PH4Cl3 in Cm, nonmagnetic calculation by r²SCAN+D4 -> volume 17.0 Å³/atom
Cu2TcOCl4 in C2/m by r²SCAN+rVV10 -> volume 19.6 Å³/atom
Pb3Tm4O9 in R3 by r²SCAN (remark: 4f moments left out) -> net magnetic moment 0.00 μB/atom
KCeAuS3 in Cmcm by HSE -> computed least direct gap 1.94 eV
FrCsSe2 in I-4m2 by r²SCAN -> net magnetic moment 0.00 μB/atom
Hg3SO4 in P-1 by r²SCAN+D4 -> net magnetic moment 0.00 μB/atom
BaSb2O6 in P-31m, start: r²SCAN by G0W0 from r²SCAN -> least direct gap by G0W0 from r2SCAN 5.74 eV, excess of the least direct gap over the band gap by G0W0 from r2SCAN 0.14 eV
GdLuCu2Se4 in Pc by r²SCAN+rVV10 -> volume 20.6 Å³/atom
LuAgTe2 in P3m1 by r²SCAN+rVV10 -> net magnetic moment 0.00 μB/atom
Cu2MnF6 in P2_1/c by r²SCAN -> formation energy -2.19 eV/atom
Mn2CoAl3 in P4/mmm by r²SCAN -> net magnetic moment 0.00 μB/atom
tetragonal BaFe2As2 in I4/mmm by GGA-PBE -> net magnetic moment 0.00 μB/atom
ZrNi4C2 in P42/mnm by r²SCAN -> formation energy -0.03 eV/atom
RaCeO3 in R-3c by r²SCAN -> density 7.75 g/cm³, cohesive energy 6.16 eV/atom
RbHgCl3 in P4/mmm by r²SCAN+rVV10 -> density 4.73 g/cm³, energy above competing phases 7 meV/atom, cohesive energy 2.57 eV/atom
Rb2MgSiS4 in I-42m by r²SCAN+rVV10 -> strength of the strongest infrared line 827 km/mol per formula unit, strength per volume of all the infrared lines 12.15 km/mol per Å³, share of the strongest infrared line in the strength of all 34 %, highest vibration at Γ, without the longitudinal shift 510 cm⁻¹
NiMnF4 in P2/c by r²SCAN+U -> net magnetic moment 0.50 μB/atom
SrCrO3 in P4/mmm by r²SCAN+U -> computed band gap 0.33 eV
RuBr2Cl6 in P-1 by r²SCAN+rVV10 (remark: the magnetic order is undecided) -> largest atomic moment 1.17 μB, magnetisation 0.00 T, lead of parallel spins over the best other order -1 meV per magnetic atom
Rb7Ca2Y7Se16 in R3m by r²SCAN+rVV10 (remark: the crystal is unstable) -> energy to give off solid Se 4.02 eV per Se atom
KCoO2 in R-3c by r²SCAN+U (remark: the magnetic order is undecided) -> largest atomic moment 2.61 μB, magnetisation 0.22 T, lead of parallel spins over the best other order -139 meV per magnetic atom
Cs8Co2S5Br3 in Cm by r²SCAN+rVV10 -> formation energy -1.33 eV/atom
K3Ba2CaBi3 in Imm2 by HSE -> computed band gap 1.23 eV
ordered Cs0.625Na0.375Br in Pmmm, gap: G0W0, wavelength: 589, thickness: 500 by G0W0 from r²SCAN -> computed band gap by G0W0 to which the spectrum is moved 6.38 eV